DFT results

Crystal, Case, Functional, Remark, Core-level Ga 2p3/2 binding-energy shift (relative to the substrate's own line) [eV], Initial-state part of the Ga 2p3/2 shift (relative to the substrate's own line) [eV], Final-state (screening) part of the Ga 2p3/2 shift (relative to the substrate's own line) [eV]
amorphous InGaZnO4 with a surface OH density of 6.9 nm⁻², "surface Ga atom (bonded to 5 O; 4.4 Å below the adsorbate-free surface's top heavy atom) beside reacted SiH2I2 (split into SiH2 (on O), I (on Zn) and I (on In)), adsorbed at a surface density of 0.86 × 10¹⁴ per cm²", r²SCAN ΔSCF on r²SCAN+rVV10 geometries, "its lab check passed, but had no case like this; one small patch, and a learned potential made the glass; the surface is metastable, as it has a lower form; other products may be lower", 0.23, 0.07, 0.16